r²SCAN+rVV10 predicts that amorphous B80H20 at 1.748 g/cm³ (remark: a learned potential made the glass; the alloy has partly unmixed) has a constant-volume specific heat (harmonic approximation, 500 K) of 1.93 J g⁻¹ K⁻¹ and a constant-volume specific heat (harmonic approximation, 600 K) of 2.11 J g⁻¹ K⁻¹.
r²SCAN+rVV10 gives Zn$_{26.5}$Ge$_{12.8}$In$_{3.4}$O$_{57.3}$ glass (remark: a learned potential made the glass) a constant-volume specific heat (harmonic approximation, 500 K) of 0.562 J g⁻¹ K⁻¹ and a constant-volume specific heat (harmonic approximation, 600 K) of 0.580 J g⁻¹ K⁻¹.
r²SCAN+rVV10 gives Hf–Zr–Al–Si–O–N glass (26.6 at.% Hf, 6.6 at.% Zr, 3.9 at.% Al, 2 at.% Si, 30.5 at.% O and 30.5 at.% N) (remark: a learned potential made the glass) a constant-volume specific heat (harmonic approximation, 500 K) of 0.342 J g⁻¹ K⁻¹ and a constant-volume specific heat (harmonic approximation, 600 K) of 0.355 J g⁻¹ K⁻¹.
r²SCAN+rVV10 gives AsSbTe glass (atomic ratio As:Sb:Te = 22:38:40) (remark: a learned potential made the glass) a constant-volume specific heat (harmonic approximation, 500 K) of 0.217 J g⁻¹ K⁻¹ and a constant-volume specific heat (harmonic approximation, 600 K) of 0.218 J g⁻¹ K⁻¹.
r²SCAN+rVV10 gives amorphous Hf50Sc50 oxide (remark: a learned potential made the glass) a constant-volume specific heat (harmonic approximation, 100 K) of 0.144 J g⁻¹ K⁻¹, a constant-volume specific heat (harmonic approximation, 150 K) of 0.225 J g⁻¹ K⁻¹, a constant-volume specific heat (harmonic approximation, 200 K) of 0.290 J g⁻¹ K⁻¹, a constant-volume specific heat (harmonic approximation, 250 K) of 0.338 J g⁻¹ K⁻¹, a constant-volume specific heat (harmonic approximation, 300 K) of 0.372 J g⁻¹ K⁻¹ and a constant-volume specific heat (harmonic approximation, 400 K) of 0.415 J g⁻¹ K⁻¹.
r²SCAN+rVV10 gives Hf$_{20}$Zr$_{9.3}$Si$_4$O$_{66.7}$ glass (remark: a learned potential made the glass) a constant-volume specific heat (harmonic approximation, 500 K) of 0.392 J g⁻¹ K⁻¹ and a constant-volume specific heat (harmonic approximation, 600 K) of 0.406 J g⁻¹ K⁻¹.
r²SCAN+rVV10 gives SiTeS glass (atomic ratio Si:Te:S = 20:27:53) (remark: a learned potential made the glass) a constant-volume specific heat (harmonic approximation, 500 K) of 0.413 J g⁻¹ K⁻¹ and a constant-volume specific heat (harmonic approximation, 600 K) of 0.420 J g⁻¹ K⁻¹.
r²SCAN+rVV10 gives AsTe glass (atomic ratio As:Te = 47:53) (remark: a learned potential made the glass) a constant-volume specific heat (harmonic approximation, 100 K) of 0.187 J g⁻¹ K⁻¹, a constant-volume specific heat (harmonic approximation, 150 K) of 0.213 J g⁻¹ K⁻¹, a constant-volume specific heat (harmonic approximation, 200 K) of 0.225 J g⁻¹ K⁻¹, a constant-volume specific heat (harmonic approximation, 250 K) of 0.231 J g⁻¹ K⁻¹, a constant-volume specific heat (harmonic approximation, 300 K) of 0.234 J g⁻¹ K⁻¹ and a constant-volume specific heat (harmonic approximation, 400 K) of 0.238 J g⁻¹ K⁻¹.